* reaction Ir(CH2CHCHCH2)(Cp)* → Ir(Cp)* + CH2CHCHCH2* on Ir(211) precovered with 7.7 CO per nm², periodic surface cell of 1.82 square nanometres: harmonic transition-state theory on optB88-vdW//rev-vdW-DF2 (remark: the same calculation in rev-vdW-DF2 missed its lab check on clean surfaces' barriers; the saddle has no imaginary mode on a rigid slab; may be too fast, as any rise to the separated fragments isn't counted) log10 of the rate constant of the forward reaction in s⁻¹ at 200 °C 9.6, log10 of the rate constant of the forward reaction in s⁻¹ at 300 °C 10.1, log10 of the rate constant of the forward reaction in s⁻¹ at 400 °C 10.5, log₁₀ of the reaction probability per gas-surface collision at 300 °C, without blocking by the layer 0.0
* the reaction Ru(CH2CHCH2)2(cod)* → Ru(CH2CHCH2)(CH2CCH2)(cod)* + H* on Ru(0001) precovered with 1.9 CH2CHCH2 per nm², 1.59 nm² cell, cod: 1,5-cyclooctadiene: harmonic transition-state theory on optB88-vdW//rev-vdW-DF2 (remark: the same calculation in rev-vdW-DF2 missed its lab check on clean surfaces' barriers; may be too fast, as any rise to the separated fragments isn't counted) log10 of the rate constant of the forward reaction in s⁻¹ at 200 °C 6.1, log10 of the rate constant of the forward reaction in s⁻¹ at 300 °C 7.4, log10 of the rate constant of the forward reaction in s⁻¹ at 400 °C 8.4
* decomposition of adsorbed TiCl$_{4}$ to adsorbed TiCl$_{3}$ and adsorbed Cl on silicon-terminated C54 TiSi$_{2}$(111) with 5.9 preadsorbed iodine atoms per square nanometer, periodic surface cell of 1.36 square nanometres: harmonic transition-state theory on RPBE//rev-vdW-DF2 (remark: the layer has a lower arrangement that the search missed; only an estimate, as no saddle converged; may be too fast, as any rise to the separated fragments isn't counted; the reactant is unbound in this method, so this means little) log10 of the rate constant of the forward reaction in s⁻¹ at 200 °C 4.5, log10 of the rate constant of the forward reaction in s⁻¹ at 300 °C 5.7, log10 of the rate constant of the forward reaction in s⁻¹ at 400 °C 6.6
* the reaction HCOOH* → HCO* + OH* on Rh(211) precovered with 5.6 Cl per nm², 1.07 nm² cell: harmonic transition-state theory on RPBE//rev-vdW-DF2 (remark: the barrier may be too high, as the path starts above the reactants' lowest state; the layer rearranges into a higher form than its reference, and a lower one may exist; the reactant is unbound in this method, so this means little) log10 of the rate constant of the forward reaction in s⁻¹ at 200 °C -2.8, log10 of the rate constant of the forward reaction in s⁻¹ at 300 °C -0.2, log10 of the rate constant of the forward reaction in s⁻¹ at 400 °C 1.6
* the reaction Mo(C6H6)* + O* → Mo* + cyclo[CH(O)CHCHCHCHCH]* on Mo(321): harmonic transition-state theory on r²SCAN+rVV10//rev-vdW-DF2 (remark: the same calculation in rev-vdW-DF2 missed its lab check on barriers; an adsorbate's ring lies on the surface, and has nearly left its metal; the barrier may be far too high, as the path may not begin at the reactant's lowest pose; the path's real top is probably higher; only an estimate, as no saddle converged) log10 k$_{fwd}$ (s⁻¹ per site, unit coverages) at 200 °C -16.9, log10 k$_{fwd}$ (s⁻¹ per site, unit coverages) at 300 °C -11.5, log10 k$_{fwd}$ (s⁻¹ per site, unit coverages) at 400 °C -7.8
* dissociation of adsorbed SiFN(CH$_{3}$)$_{2}$ into adsorbed SiN(CH$_{3}$)$_{2}$ and F on the Co/Si-terminated CoSi$_{2}$(110) surface: harmonic transition-state theory on optB88-vdW//rev-vdW-DF2 (remark: the same calculation in rev-vdW-DF2 missed its lab check on barriers; the surface itself rearranges) log10 of the rate constant of the forward reaction in s⁻¹ at 200 °C 6.4, log10 of the rate constant of the forward reaction in s⁻¹ at 300 °C 7.9, log10 of the rate constant of the forward reaction in s⁻¹ at 400 °C 8.9
* H loss from Si$_{2}$H$_{6}$* to give SiH$_{3}$SiH$_{2}$* and H* on the Si-terminated (112) facet of tetragonal-phase MoSi$_{2}$ already carrying 8.1 Cl adatoms per nm², periodic surface cell of 1.24 square nanometres: harmonic transition-state theory on rev-vdW-DF2 (remark: this method missed its lab check on clean surfaces' barriers; the surface itself rearranges; the layer has a lower arrangement that the search missed; the saddle has no imaginary mode on a rigid slab; the layer rearranges into a higher form than its reference, and a lower one may exist; may include a further rebuilding of the surface) log10 of the rate constant of the forward reaction in s⁻¹ at 200 °C 3.2, log10 of the rate constant of the forward reaction in s⁻¹ at 300 °C 4.5, log10 of the rate constant of the forward reaction in s⁻¹ at 400 °C 5.5
* the reaction CH3F* → CH3* + F* on Hf/N-terminated HfN(100): harmonic transition-state theory on optB88-vdW//rev-vdW-DF2 (remark: the same calculation in rev-vdW-DF2 missed its lab check on barriers; a structure isn't fully relaxed) log10 of the rate constant of the forward reaction in s⁻¹ at 200 °C 11.1, log10 of the rate constant of the forward reaction in s⁻¹ at 300 °C 11.5, log10 of the rate constant of the forward reaction in s⁻¹ at 400 °C 11.8, log10 of the reverse rate constant in s⁻¹ at 300 °C, per site at unit coverages -18.2, log10 of the reactive sticking coefficient at 300 °C -0.1
* the reaction cyclo[C(CH3)CH2CH2CH2CH2]* → cyclo[C(CH3)CH2CH2CH2CH]* + H* on Al-terminated D023-ZrAl3(110): harmonic transition-state theory on rev-vdW-DF2 (remark: this method missed its lab check on barriers) log10 of the rate constant of the forward reaction in s⁻¹ at 200 °C 3.2, log10 of the rate constant of the forward reaction in s⁻¹ at 300 °C 5.0, log10 of the rate constant of the forward reaction in s⁻¹ at 400 °C 6.2, log10 of the reverse rate constant in s⁻¹ at 300 °C, per site at unit coverages 4.7
* reaction HfF$_{4}$* + SiCl$_{3}$* → HfF$_{3}$* + SiCl$_{3}$F* on HfSi(210) with Si termination (axis convention b < c < a): harmonic transition-state theory on RPBE//rev-vdW-DF2 (remark: further bonds break past the saddle) log10 k$_{fwd}$ (s⁻¹ per site, unit coverages) at 200 °C -4.0, log10 k$_{fwd}$ (s⁻¹ per site, unit coverages) at 300 °C -1.0, log10 k$_{fwd}$ (s⁻¹ per site, unit coverages) at 400 °C 1.0, log10 of the reverse rate constant in s⁻¹ at 300 °C, per site at unit coverages 12.8
* the reaction AlCpCl* → AlCl* + (Cp)* on Al/Ru-terminated RuAl(110): harmonic transition-state theory on r²SCAN+rVV10//rev-vdW-DF2 (remark: the same calculation in rev-vdW-DF2 missed its lab check on barriers; an adsorbate's ring lies on the surface, and has nearly left its metal; the slab's lower magnetic state isn't used) log10 of the rate constant of the forward reaction in s⁻¹ at 200 °C 11.4, log10 of the rate constant of the forward reaction in s⁻¹ at 300 °C 11.8, log10 of the rate constant of the forward reaction in s⁻¹ at 400 °C 12.0
* O-transfer step from adsorbed PtO(CH$_{2}$CHCH$_{2}$) to the Pt(111) surface, PtO(CH$_{2}$CHCH$_{2}$)* → Pt(CH$_{2}$CHCH$_{2}$)* + O*: harmonic transition-state theory on rev-vdW-DF2 (remark: this method missed its lab check on barriers) log10 of the rate constant of the forward reaction in s⁻¹ at 200 °C 12.4, log10 of the rate constant of the forward reaction in s⁻¹ at 300 °C 12.5, log10 of the rate constant of the forward reaction in s⁻¹ at 400 °C 12.5, log10 of the reverse rate constant in s⁻¹ at 300 °C, per site at unit coverages 8.3